With r²SCAN, we obtain for MgMnTeO6 [P312, #149] (remark: not the ground state; without LO-TO splitting) a top optical phonon of 706 cm⁻¹.